r2SCAN+rVV10 predicts that Hg<sub>2</sub>Ge<sub>2</sub>Sb<sub>3</sub>P (space group C2) has a shear modulus of 25 GPa and a Young's modulus of 65 GPa.

r2SCAN+DMFT at 600 K with a fixed double counting, paramagnetic, with an assumed rate for phonons gives Fe<sub>3</sub>Co (space group P4/mmm) a resistivity at 600 K by DMFT of 69 μΩ cm and a Seebeck coefficient at 600 K by DMFT of -0.5 μV/K.

r2SCAN predicts that Sc<sub>2</sub>N (space group I4<sub>1</sub>/amd) has a shear modulus of 85 GPa and a Young's modulus of 207 GPa.

r2SCAN+rVV10 predicts that SnGeSe2 (space group Pm) has a volume of 26 Å³/atom.

r2SCAN, with independent particles gives TaSiAs (space group P4/nmm) a film's extinction coefficient k at 365 nm of 3.03 and a film's refractive index n at 365 nm of 3.73.

r2SCAN predicts that LuZnAsO (space group P4/nmm) has a magnetic moment of 0.0 μB/atom.

r2SCAN+rVV10 predicts that the (110) La<sub>3</sub>GaO surface (space group Pm-3m) has a surface energy of 1.1 J/m2.

r2SCAN gives LaBN<sub>2</sub> (space group P-1) an electronic permittivity by r2SCAN of 6.25.

r2SCAN gives Ba<sub>2</sub>ZnTeO<sub>6</sub> (space group Fm-3m) a lattice thermal conductivity in its best direction at 300 K by the Boltzmann equation in r2SCAN of 4.44 W/(m K).

r2SCAN gives the (010) surface of ZrGe (space group Cmcm) a surface energy of 1.2 J/m2.

r2SCAN+rVV10 gives CsNaAg<sub>2</sub>Te<sub>2</sub> (space group P-3m1) a magnetic moment of 0.0 μB/atom.

HSE06 predicts that Ag<sub>2</sub>MgGeTe<sub>4</sub> (space group I-42m) has a computed least direct gap of 0.81 eV.